Within PBEsol on HSE06 geometries, Ge_{Al} in AlN (charge 0, spin 1/2, about Cs symmetry, nucleus: Al with 4 N at 1.86 to 1.90 Å, 3.17 Å from the atom with the most spin, mean of 2 alike) (remark: this charge is never the stable one; rough, as it's sensitive to the k-mesh; the isotropic part lacks core polarization) is found to have an a_iso(²⁷Al) of 15.8 MHz and an axial part b of the aluminum-27 hyperfine interaction (A∥ = A_iso + 2b) of 1.07 MHz.
Feᵢ in sapphire (Al₂O₃) (charge -1, spin 1/2, about C1 symmetry, nucleus: Al with 6 O at 1.84 to 1.98 Å and 1 Fe at 2.26 Å, 2.26 Å from the atom with the most spin) was studied in HSE06 hybrid DFT (remark: this charge is never the stable one; the isotropic part lacks core polarization), where its a_iso(²⁷Al) equals -21.0 MHz and its axial part b of the aluminum-27 hyperfine interaction (A∥ = A_iso + 2b) equals 1.85 MHz.